bare monoclinic ZrO2(-111), surface Zr atom (bonded to 6 O, and to O of the adsorbate; 1.3 Å below the adsorbate-free surface's top heavy atom) beside intact adsorbed CO2, coverage 0.75 per nm²; r2SCAN ΔSCF on r2SCAN+rVV10 geometries (remark: its lab check passed, but had no case like this; its calibration, in a metal, may not carry over; less sure for a transition metal in a compound); Zr 3d5/2 BE (vs. E_vac of the adsorbate-free surface, one-point calibration to experiment) 186.81 eV
hydroxyl-terminated hexagonal La2O3(0001) with a surface OH density of 10.0 nm⁻², Zr atom (in C6H18N3Zr; bonded to 3 N, and to 3 O of the surface) of the adsorbed product of the step O-H* + Zr(NMe2)4 → O-Zr(NMe2)3* + HNMe2, θ = 0.83 nm⁻²; HSE06 ΔSCF on r2SCAN+rVV10 geometries (remark: its lab check passed, but had no case like this; one of several forms of this termination; the surface is metastable, as it has a lower form; its calibration, in a metal, may not carry over; the product may have lower forms; a little less sure, as it converged slowly; less sure for a transition metal in a compound); Zr 3d5/2 BE (vs. E_vac of the adsorbate-free surface, one-point calibration to experiment) 183.94 eV
OH/H-terminated Ge(100)-(2×1) (one of each per dimer, all OH on the same side of the dimer row), Zr atom (in C9H17N2Zr; bonded to 2 N and 5 C, and to O of the surface) of the adsorbed product of the step O-H* + ZrCp(NMe2)3 → O-Zr(C5H5)(NMe2)2* + HNMe2, θ = 0.78 nm⁻²; r2SCAN ΔSCF on r2SCAN+rVV10 geometries (remark: its lab check passed, but had no case like this; its calibration, in a metal, may not carry over; the product may have lower forms; less sure for a transition metal in a compound); Zr 3d5/2 BE (vs. E_vac of the adsorbate-free surface, one-point calibration to experiment) 185.19 eV
trimethylsilylated α-cristobalite SiO2(101) (2.4 OSiMe3/nm², 2.4 OH/nm²), Zr atom (in a molecule with no bond to the surface; bonded to 4 N) of intact adsorbed Zr(NMe2)4, θ = 0.61 nm⁻²; r2SCAN ΔSCF on r2SCAN+rVV10 geometries (remark: its lab check passed, but had no case like this; one of several forms of this termination; its calibration, in a metal, may not carry over; less sure for a transition metal in a compound); Zr 3d5/2 BE (vs. E_vac of the adsorbate-free surface, one-point calibration to experiment) 184.58 eV
clean (001) face of TiSi2 in the C54 structure, Zr atom (in C9H17N2Zr; bonded to 2 N and 5 C, and to 2 Si and Ti of the surface) of reacted ZrCp(NMe2)3 (split into C9H17N2Zr (on Si and Ti) and C2H6N (on Ti)), θ = 0.64 nm⁻²; r2SCAN ΔSCF on r2SCAN+rVV10 geometries (remark: its lab check passed, but had no case like this; the thin slab distorts; the surface is metastable, as it has a lower form; its calibration, in a metal, may not carry over; other products may be lower; less sure for a transition metal in a compound); Zr 3d5/2 binding energy (referenced to the Fermi level, calibrated to one measured line) 180.09 eV